Computed values

| formula | symmetry | case | method | result |
|---|---|---|---|---|
| hexagonal NiPtSi | P63/mmc, #194 | - | LDA | DOS(E_F) 0.549 states/eV per atom |
| tetragonal Co2Si2Zr | I4/mmm, #139 | +3% biaxial strain in the (001) plane, other dimensions held | PBEsol | DOS(E_F) 0.695 states/eV per atom; E_strain 31.64 meV per atom; average in-plane normal stress (+ tensile, − compressive) 11.70 GPa |